Computed values

Compound; Space group; Method; Result
orthorhombic Ag2CuHf; Pmmn, orthorhombic; r2SCAN; enthalpy of formation 0.02 eV atom⁻¹
cubic AcO3Ti; Pm-3m, cubic; r2SCAN; bulk elastic modulus 184 GPa
hexagonal GaHfN2; P63mc, hexagonal; r2SCAN; atomic volume 12.0 Å3/atom
orthorhombic CuSiO3 (copper metasilicate); Pnma, orthorhombic; r2SCAN+U; "theoretical density 4.49 g/cm³; energy relative to the most stable decomposition products 89 meV atom⁻¹"